ilmenite NaBiO3 (R-3), (11-20) surface, 5.6 Å film
functional: r2SCAN+rVV10
E_surf: 0.9 J/m²

EuGe2-type CaSi₂, (11-20)-oriented surface, film thickness 9.7 Å
functional: DFT (PBE)
E_surf: 0.8 J/m²

AgGaO₂ (P3m1), (11-20)-oriented surface, film thickness 9.6 Å
functional: MACE-MPA-0 (machine-learned potential)
remark: doubtful: the cells may differ in a second way, such as a distortion that only some of them made, so their differences needn't come from the stated change
E_surf: 0.0 J/m²

WGeSi (I4mm), (100)-oriented surface, film thickness 4.9 Å
functional: DFT (PBEsol)
E_surf: 2.4 J/m²

HfZrCN (P3m1), (11-20)-oriented surface, film thickness 9.6 Å
functional: DFT (PBEsol)
E_surf: 3.1 J/m²

CsLi₂Cl₃ (Cmcm), (110)-oriented surface, film thickness 14.6 Å
functional: MS2
remark: doubtful: it includes the strain energy of another functional's geometry
E_surf: 0.1 J/m²

ZnO (F-43m), (110)-oriented surface, film thickness 8.2 Å
functional: PET-OMAD-S+D3(BJ) (machine-learned potential)
E_surf: 1.4 J/m²

FeSi-type RhGe, (001)-oriented surface, film thickness 7.3 Å
functional: PET-OMat-S (machine-learned potential)
E_surf: 1.1 J/m²

C54 TiSi2 (Fddd), (100) surface, 7.2 Å film
functional: PET-OMAD-S (machine-learned potential)
E_surf: 2.3 J/m²

ordered Sc₀.₈In₀.₂N (C2/m), (100)-oriented surface, film thickness 18.4 Å
functional: DFT (PBEsol)
E_surf: 3.3 J/m²

Ga₂Al₂GeO₈ (C2/m), (001)-oriented surface, film thickness 15.2 Å
functional: DFT (PBEsol)
E_surf: 1.5 J/m²

half-Heusler VFeSb, (110)-oriented surface, film thickness 8.2 Å
functional: DFT (PBE)
remark: doubtful
E_surf: 1.8 J/m²

CdIn4As4S (R3m), (11-20) surface, 6.5 Å film
functional: DFT (PBE)
E_surf: 0.4 J/m²

Ga2AlP2As (P3m1), (11-20) surface, 3.9 Å film
functional: PBE+D3
remark: doubtful: it includes the strain energy of another functional's geometry
E_surf: 0.8 J/m²

PdNiSi2 (P21), (100) surface, 9.0 Å film
functional: DFT (PBEsol)
E_surf: 1.1 J/m²

CdMnSSe (R3m), (11-20)-oriented surface, film thickness 3.8 Å
functional: SevenNet-l3i5 (machine-learned potential)
remark: not the ground state
E_surf: 0.2 J/m²

VW₂Si₆ (Immm), (001)-oriented surface, film thickness 4.8 Å
functional: r2SCAN meta-GGA
remark: doubtful: it includes the strain energy of another functional's geometry
E_surf: 2.9 J/m²

Mg4ZnO5 (C2/m), (100) surface, 12.9 Å film
functional: DFT (PBEsol)
E_surf: 3.1 J/m²

HfZrZn (I4mm), (110)-oriented surface, film thickness 11.4 Å
functional: DFT (PBE)
remark: doubtful: it includes the strain energy of another functional's geometry
E_surf: 1.7 J/m²

CuGaOS (P3m1), (11-20) surface, 5.2 Å film
functional: MACE-MPA-0 (machine-learned potential)
E_surf: 0.1 J/m²

Sc2InN3 (P-3m1), (10-10) surface, 8.5 Å film
functional: r2SCAN meta-GGA
remark: doubtful: it includes the strain energy of another functional's geometry
E_surf: 3.0 J/m²

Ag4WO4 (I4/mmm), (001) surface, 4.8 Å film
functional: DFT-LDA
E_surf: 0.4 J/m²

TiRuNiAl (P4mm), (110)-oriented surface, film thickness 10.7 Å
functional: DFT (PBE)
remark: doubtful: it includes the strain energy of another functional's geometry
E_surf: 1.8 J/m²

ordered NbAs₀.₅P₀.₅ (Imm2), (010)-oriented surface, film thickness 6.8 Å
functional: RPBE
remark: doubtful: it includes the strain energy of another functional's geometry
E_surf: 2.2 J/m²

CsCNS (Pnma), (100) surface, 15.9 Å film
functional: r2SCAN meta-GGA
E_surf: 0.1 J/m²

K2CdZnBi2 (P-6m2), (11-20) surface, 7.2 Å film
functional: PET-OMAD-S+D3(BJ) (machine-learned potential)
E_surf: 0.6 J/m²

Cs₂O (R-3m), (11-20)-oriented surface, film thickness 10.7 Å
functional: DFT (PBEsol)
remark: doubtful: it includes the strain energy of another functional's geometry
E_surf: 0.2 J/m²

ZrReSi (P-62m), (10-10) surface, 12.0 Å film
functional: r2SCAN meta-GGA
remark: doubtful: it includes the strain energy of another functional's geometry
E_surf: 2.9 J/m²

IrNiSi₂ (Pmn2₁), (100)-oriented surface, film thickness 3.5 Å
functional: PET-OMat-S (machine-learned potential)
E_surf: 1.7 J/m²

KO3Br (R3m), (11-20) surface, 12.1 Å film
functional: vdW-DF-cx
remark: doubtful: it includes the strain energy of another functional's geometry
E_surf: 0.3 J/m²

NiCu₂ (Immm), (010)-oriented surface, film thickness 3.5 Å
functional: PET-OMat-S (machine-learned potential)
E_surf: 1.9 J/m²

FeRu (P4/mmm), (110) surface, 9.1 Å film
functional: DFT (PBE)
remark: doubtful: it includes the strain energy of another functional's geometry
E_surf: 3.1 J/m²